Simulation summary

atomic oxygen incorporated interstitially just below the (110)-oriented Rh surface, most stable subsurface site at depths of 2.15 to 4.3 Å, 1.6 O per nm²
functional: RPBE on rescaled rev-vdW-DF2 geometries
remark: the same calculation in rev-vdW-DF2 missed its lab check on pure metals
O incorporation energy referenced to gaseous H$_2$O minus H$_2$ (negative means exothermic): 3.84 eV
E$_{rel}$ with respect to O_ads: 3.41 eV

atomic hydrogen incorporated interstitially just below the (111)-oriented Ir surface, energetically most favourable site up to 2.15 Å into the slab, at 1.7 H atoms per square nanometre
functional: r2SCAN+rVV10 on rescaled rev-vdW-DF2 geometries
remark: the same calculation in rev-vdW-DF2 missed its lab check on pure metals
dissolution energy of hydrogen (reference: 0.5 H$_2$ gas, negative means exothermic): 1.14 eV
E$_{rel}$ with respect to H_ads: 1.71 eV

subsurface interstitial Cl under the Ru(0001) surface, 1.7 Cl atoms/nm², most stable site 2.15 to 4.3 Å deep
functional: r2SCAN+rVV10 on rescaled rev-vdW-DF2 geometries
remark: the same calculation in rev-vdW-DF2 missed its lab check on pure metals; metastable, as a structure with a displaced host atom lies over 1 eV lower
absorption energy of chlorine with respect to gaseous HCl minus half a molecule of H$_2$ (negative values are exothermic): 7.58 eV
E$_{rel}$ with respect to Cl_ads: 9.37 eV

atomic hydrogen incorporated interstitially just below the (100)-oriented Cu surface, most stable subsurface site at depths of 2.15 to 4.3 Å, 1.7 H per nm²
functional: r2SCAN+rVV10 on rescaled rev-vdW-DF2 geometries
remark: the same calculation in rev-vdW-DF2 missed its lab check on pure metals
dissolution energy of hydrogen (reference: 0.5 H$_2$ gas, negative means exothermic): 0.40 eV
E$_{rel}$ with respect to H_ads: 0.65 eV

atomic carbon incorporated interstitially just below the (110)-oriented Mo surface, most stable subsurface site at depths of 2.15 to 4.3 Å, 1.8 C per nm²
functional: rev-vdW-DF2
remark: this method missed its lab check on pure metals
absorption energy (C referenced to gas-phase CH$_4$ − 2 H$_2$, negative = exothermic): 2.25 eV
E$_{rel}$ with respect to C_ads: 1.18 eV

interstitial F in the subsurface of Si-terminated C54-TiSi$_2$(111), axes a < b < c, 1.5 F atoms/nm², most stable site 2.15 to 4.3 Å deep
functional: BEEF-vdW on rescaled rev-vdW-DF2 geometries
remark: the same calculation in rev-vdW-DF2 missed its lab check on pure metals; the clean surface is partly reconstructed; a host atom moved far off its site
absorption energy of fluorine with respect to gaseous HF minus half a molecule of H$_2$ (negative values are exothermic): 2.06 eV
E$_{rel}$ with respect to F_ads: 3.25 eV

subsurface C interstitial at the Si-terminated TaSi$_2$(10$\bar{1}$2) surface, most stable subsurface site at depths of 2.15 to 4.3 Å, 1.0 C per nm²
functional: r2SCAN+rVV10 on rescaled rev-vdW-DF2 geometries
remark: the same calculation in rev-vdW-DF2 missed its lab check on pure metals
absorption energy (C referenced to gas-phase CH$_4$ − 2 H$_2$, negative = exothermic): 4.47 eV
E$_{rel}$ with respect to C_ads: 2.39 eV

B absorbed interstitially just under the Si-terminated (112) surface of MoSi$_2$ (tetragonal), energetically most favourable site up to 2.15 Å into the slab, at 1.2 B atoms per square nanometre
functional: rev-vdW-DF2
remark: this method missed its lab check on pure metals
E$_{abs}$(B) vs. BH$_3$(g) − 3/2 H$_2$(g) (exothermic if < 0): -0.58 eV
E$_{rel}$ with respect to B_ads: -0.71 eV

subsurface interstitial N under the Ni/Si-terminated NiSi(111) surface, axes b < a < c, 1.3 N atoms/nm², most stable site 2.15 to 4.3 Å deep
functional: rev-vdW-DF2
remark: this method missed its lab check on pure metals
E$_{abs}$(N) vs. NH$_3$(g) − 3/2 H$_2$(g) (exothermic if < 0): 1.97 eV
E$_{rel}$ with respect to N_ads: 1.84 eV

atomic boron incorporated interstitially just below the (110)-oriented Ta surface, energetically most favourable site up to 2.15 Å into the slab, at 1.6 B atoms per square nanometre
functional: rev-vdW-DF2
remark: this method missed its lab check on pure metals
E$_{abs}$(B) vs. BH$_3$(g) − 3/2 H$_2$(g) (exothermic if < 0): -1.14 eV
E$_{rel}$ with respect to B_ads: -0.07 eV

subsurface interstitial H under the Al/Rh-terminated RhAl(110) surface, 1.3 H atoms/nm², most stable site up to 2.15 Å deep
functional: rev-vdW-DF2
remark: this method missed its lab check on pure metals
dissolution energy of hydrogen (reference: 0.5 H$_2$ gas, negative means exothermic): 0.71 eV
E$_{rel}$ with respect to H_ads: 1.16 eV

subsurface Cl interstitial at the Si-terminated CoSi$_2$(111) surface, most stable subsurface site at depths of 2.58 to 5.16 Å, 2.0 Cl per nm²
functional: BEEF-vdW on rescaled rev-vdW-DF2 geometries
remark: the same calculation in rev-vdW-DF2 missed its lab check on pure metals; the thin clean slab is slightly more stable with its upper planes slid; a whole plane shifted sideways, so it may depend on the slab's size
absorption energy of chlorine with respect to gaseous HCl minus half a molecule of H$_2$ (negative values are exothermic): 5.14 eV
E$_{rel}$ with respect to Cl_ads: 6.08 eV

subsurface P interstitial in IrAl(110) (Al/Ir termination), most stable subsurface site at depths of 2.15 to 4.3 Å, 2.0 P per nm²
functional: RPBE on rescaled rev-vdW-DF2 geometries
remark: the same calculation in rev-vdW-DF2 missed its lab check on pure metals; a whole plane shifted sideways, so it may depend on the slab's size; metastable, as a structure with a displaced host atom lies lower
E$_{abs}$(P) vs. PH$_3$(g) − 3/2 H$_2$(g) (exothermic if < 0): 5.15 eV
E$_{rel}$ with respect to P_ads: 5.90 eV

subsurface S interstitial in Al$_3$Sc(111) (Al/Sc termination), energetically most favourable site up to 2.15 Å into the slab, at 1.1 S atoms per square nanometre
functional: rev-vdW-DF2
remark: this method missed its lab check on pure metals; metastable, as a structure with a displaced host atom lies over 1 eV lower
S incorporation energy referenced to gaseous H$_2$S minus H$_2$ (negative means exothermic): 0.16 eV
E$_{rel}$ with respect to S_ads: 2.40 eV

subsurface interstitial H under the Al-terminated γ-TiAl(110) surface, indices of the four-atom cell, 1.5 H atoms/nm², most stable site up to 2.15 Å deep
functional: RPBE on rescaled rev-vdW-DF2 geometries
remark: the same calculation in rev-vdW-DF2 missed its lab check on pure metals
dissolution energy of hydrogen (reference: 0.5 H$_2$ gas, negative means exothermic): 0.14 eV
E$_{rel}$ with respect to H_ads: 0.51 eV

atomic hydrogen incorporated interstitially just below the (100)-oriented Pd surface, most stable subsurface site at depths of 2.15 to 4.3 Å, 1.6 H per nm²
functional: BEEF-vdW on rescaled rev-vdW-DF2 geometries
remark: the same calculation in rev-vdW-DF2 missed its lab check on pure metals
dissolution energy of hydrogen (reference: 0.5 H$_2$ gas, negative means exothermic): 0.13 eV
E$_{rel}$ with respect to H_ads: 0.36 eV

subsurface B interstitial at the Al-terminated RuAl(100) surface, most stable subsurface site at depths of 2.15 to 4.3 Å, 1.4 B per nm²
functional: RPBE on rescaled rev-vdW-DF2 geometries
remark: the same calculation in rev-vdW-DF2 missed its lab check on pure metals
E$_{abs}$(B) vs. BH$_3$(g) − 3/2 H$_2$(g) (exothermic if < 0): 0.07 eV
E$_{rel}$ with respect to B_ads: -0.74 eV

subsurface interstitial C under the Si-terminated PtSi(011) surface, axes b < a < c, 1.3 C atoms/nm², most stable site up to 2.37 Å deep
functional: r2SCAN+rVV10 on rescaled rev-vdW-DF2 geometries
remark: the same calculation in rev-vdW-DF2 missed its lab check on pure metals; a host atom moved far off its site
absorption energy (C referenced to gas-phase CH$_4$ − 2 H$_2$, negative = exothermic): 4.37 eV
E$_{rel}$ with respect to C_ads: 0.87 eV

subsurface interstitial N under the Pt(111) surface, 2.1 N atoms/nm², most stable site up to 2.15 Å deep
functional: BEEF-vdW on rescaled rev-vdW-DF2 geometries
remark: the same calculation in rev-vdW-DF2 missed its lab check on pure metals
E$_{abs}$(N) vs. NH$_3$(g) − 3/2 H$_2$(g) (exothermic if < 0): 1.83 eV
E$_{rel}$ with respect to N_ads: 0.66 eV

interstitial Cl in the subsurface of Al-terminated θ-CuAl$_2$(001), energetically most favourable site up to 2.15 Å into the slab, at 1.4 Cl atoms per square nanometre
functional: BEEF-vdW on rescaled rev-vdW-DF2 geometries
remark: the same calculation in rev-vdW-DF2 missed its lab check on pure metals
absorption energy of chlorine with respect to gaseous HCl minus half a molecule of H$_2$ (negative values are exothermic): 2.34 eV
E$_{rel}$ with respect to Cl_ads: 3.90 eV

subsurface interstitial O under the Si-terminated MnP-type RhSi(011) surface, axes b < a < c, 1.3 O atoms/nm², most stable site up to 2.15 Å deep
functional: BEEF-vdW on rescaled rev-vdW-DF2 geometries
remark: the same calculation in rev-vdW-DF2 missed its lab check on pure metals
O incorporation energy referenced to gaseous H$_2$O minus H$_2$ (negative means exothermic): 2.07 eV
E$_{rel}$ with respect to O_ads: 1.92 eV

subsurface interstitial H under the Ni-terminated δ-Ni2Si(100) surface, axes b < a < c, 1.9 H atoms/nm², most stable site up to 2.15 Å deep
functional: rev-vdW-DF2
remark: this method missed its lab check on pure metals; the clean slab may be magnetic
dissolution energy of hydrogen (reference: 0.5 H$_2$ gas, negative means exothermic): 0.53 eV

subsurface F interstitial in CoAl(110) (Al/Co termination), most stable subsurface site at depths of 2.15 to 4.3 Å, 1.5 F per nm²
functional: rev-vdW-DF2
remark: this method missed its lab check on pure metals
absorption energy of fluorine with respect to gaseous HF minus half a molecule of H$_2$ (negative values are exothermic): 3.29 eV
E$_{rel}$ with respect to F_ads: 4.20 eV

atomic fluorine incorporated interstitially just below the (110)-oriented W surface, energetically most favourable site up to 2.15 Å into the slab, at 1.8 F atoms per square nanometre
functional: RPBE on rescaled rev-vdW-DF2 geometries
remark: the same calculation in rev-vdW-DF2 missed its lab check on pure metals
absorption energy of fluorine with respect to gaseous HF minus half a molecule of H$_2$ (negative values are exothermic): 5.15 eV
E$_{rel}$ with respect to F_ads: 6.06 eV